| crystal | space group | theory | Sommerfeld coefficient with SOC [mJ/(mol K²)] |
|---|---|---|---|
| Nb$_2$Ta$_2$Ti | C2/m | PBEsol with the coupling to phonons, with spin-orbit coupling | 48.56 |